Simulation summary

DFT-PBE run on chalcopyrite CuAlSe2 (I-42d), (110) surface, 10.0 Å film finished: ionization potential (IP) = 5.33 eV
r²SCAN+rVV10 run on H2CrO2 (Cmc21), sheet, 1 layer (remark: not the ground state) finished: ionization potential (IP) = 2.88 eV
revPBE+D3(BJ) run on GaSe, neutral Se-site vacancy (VSe) in a sheet, supercell of 36 atoms at an in-plane biaxial strain of -0.8% finished: ionization potential (IP) = 5.43 eV
HSE06@PBE run on HfS2, sheet finished: ionization potential (IP) = 6.96 eV